First-principles data

crystal & space group & case & theory & remark & result & measured \\
\hline
CuAl & Pnma & - & DFT (LDA) & doubtful & density of states within about 0.2 eV of the Fermi energy 0.274 states/eV per atom & - \\
hcp Ga & P63/mmc & - & hybrid DFT (HSE06) & - & calculated energy gap 0.00 eV & Ga (Cmce): band gap 0 eV (a metal, no gap) \\
MgCd2HgS4 & Amm2 & - & DFT-PBEsol & doubtful & orientationally averaged electronic relative permittivity εr,∞ 6.621; directionally averaged lattice thermal conductivity κL at room temperature 2.803 W/m·K; average κL at room temperature (isotopically pure) 2.844 W/m·K; directionally averaged long-wavelength refractive index 2.573 & - \\
L12 TaRh3 & - & -2.4% axial strain in the [001] direction & DFT (r2SCAN) & - & density of states within about 0.2 eV of the Fermi energy 0.487 states/eV per atom; average Fermi velocity 5.614 10⁵ m/s; strain-induced change in total energy 8.800 meV/atom; uniaxial stress (+ tensile, − compressive) -8.044 GPa & - \\
Cd2HgZnTe4 & P-4m2 & - & DFT (LDA) & - & compression modulus 49 GPa & - \\
AuCuInGaTe2Se2 & P1 & - & DFT-PBEsol & - & shear sound speed (polycrystalline) 1.760 km s⁻¹; Debye temperature ΘD from the average sound velocity 196.9 K & - \\
PbHg2Zn2Se5 & I-4m2 & - & MACE-MPA-0 (machine-learned potential) & without LO-TO splitting & maximum zone-center phonon frequency (no LO-TO splitting) 194 cm⁻¹ & - \\
Pb2MgSnTe4 & R3m & +2% biaxial strain in the (11-20) plane, other dimensions held & DFT (r2SCAN) & - & calculated energy gap 0.73 eV & - \\